compound; symmetry; case; theory; result
NiBi2O6; Pnnm; neutral vacant O site (Va_O) (site 2 of 2), 36-atom cell; r2SCAN; "density of states within about 0.4 eV of the Fermi level 0.183 states/eV per atom; spin polarisation near the Fermi level -1.75 %; net spin moment of the cell 0.639 μB; largest spin moment on one atom 0.746 μB"
Ti2Pt3Cu3; R32; (10-10) surface, 6.1 Å film; PBEsol; density of states within about 0.2 eV of the Fermi level 0.758 states/eV per atom